## ZnGeTi2O6 in R3
mBJ results
computed min. direct gap: 2.067 eV

## monoclinic K3GaSe3 in P21/c, -3% biaxial strain in the (010) plane
HSE06@PBE results
computed min. direct gap: 3.108 eV